ordered Cd0.4Zn0.6S0.4Se0.6 [#44] (under biaxial strain of +0.5% in the (001) plane) was studied in CHGNet 0.3.0+D3(BJ) (machine-learned potential), where its atomic volume equals 23.5 Å³ per atom.